HSE12s predicts that Mo2 Nb1 W1 [Imm2, orthorhombic] has a density of states within about 0.2 eV of the Fermi level of 0.360 states/eV per atom and a mean Fermi velocity of 8.571 10⁵ m/s.

v2-sregTM predicts that Ag4 P2 Sr1 [R3̄m, rhombohedral] has a density of states within about 0.2 eV of the Fermi level of 0.093 states/eV per atom.

LDA+SOC gives In2 Si1 Zr3 [P4/mmm, tetragonal] (same cell size and shape as Zr₃In₂Al) a density of states within about 0.2 eV of the Fermi level of 0.633 states/eV per atom.

HSE gives Sc3Se2S2 [C2/m] a density of states within about 0.2 eV of the Fermi level of 0.229 states/eV per atom.

r²SCAN gives C4 Ta1 V2 W1 [P2/m, monoclinic] a density of states within about 0.2 eV of the Fermi level of 0.442 states/eV per atom.

SOGGA11 gives Al1 As1 Ga3 N3 [Pm, monoclinic] (same cell size and shape as In₃AlN₃As) a density of states within about 0.2 eV of the Fermi level of 0.067 states/eV per atom.

LDA (VWN) gives As1 C1 Zr2 [P6₃/mmc, hexagonal] a density of states within about 0.2 eV of the Fermi level of 0.576 states/eV per atom.

rev-vdW-DF2 predicts that YNiB2 [Amm2] has a density of states within about 0.2 eV of the Fermi level of 0.661 states/eV per atom and a mean Fermi velocity of 2.616 10⁵ m/s.